Computed values

When ordered Ta0.5Nb0.5B [Amm2] is calculated with r2SCAN meta-GGA, the B0 is 287 GPa.

We ran r2SCAN+U on Sr2VCl6 [P21/c] and found that its B0 is 29 GPa.

We ran r2SCAN meta-GGA on HfZrO [P21/c] and found that its B0 is 177 GPa.

When TeSe5 [C2] is calculated with r2SCAN+rVV10, the B0 is 22 GPa.

We ran r2SCAN+rVV10 on AgSe2 [Pa-3] and found that its B0 is 63 GPa.

When Na2ZnGeO4 [P2/m] is calculated with r2SCAN meta-GGA, the B0 is 127 GPa.

When GeSiS3 [C2/m] is calculated with r2SCAN+rVV10, the B0 is 28 GPa.

When NiSi2 [Fm-3m] is calculated with DFT (PBEsol), the B0 is 160 GPa.

When C10N2SeF6 [P21] is calculated with r2SCAN+rVV10, the B0 is 17 GPa.

When Hf2S3 [C2/m] is calculated with r2SCAN meta-GGA, the B0 is 91 GPa.

When nordenskiöldine (CaSn(BO3)2) is calculated with r2SCAN meta-GGA, the B0 is 129 GPa.

We ran r2SCAN meta-GGA on La3Ir2Zn3 [Cmcm] and found that its B0 is 76 GPa.